DFT results

YIrO4 [P21/c], (001) surface, 7.2 Å film / hybrid DFT (HSE06) / EA: 4.78 eV